Simulation summary

Formula	Symmetry	System	Theory	Remark	Computed band gap [eV]
AlB3P4	C2/m	-	PBE+D3(BJ)	-	0.00
Mg₃CdZn₂Se₆ (magnesium cadmium zinc selenide)	No. 156	shear strain of +1.12% between the [1-100] and [0001] directions	DFT-PBE	-	1.21
zinc-blende ruthenium nitride	-	-	WC	-	0.00
ordered SrBr₁.₅I₀.₅	No. 187	under biaxial strain of +0.75% in the (10-10) plane	HSE06@PBE	-	4.11
ordered Hf₀.₅Zr₀.₅Se₂	No. 7	under biaxial strain of -1% in the (010) plane	HSE06@PBE	-	1.52
MgHg3Te4	Cm	-	DFT-PBEsol	-	0.00
LiCrS2	P-3m1	-	vdW-DF-cx	not the ground state	0.59
Al₃AsP₂	No. 156	-	HSE06@PBE	-	2.04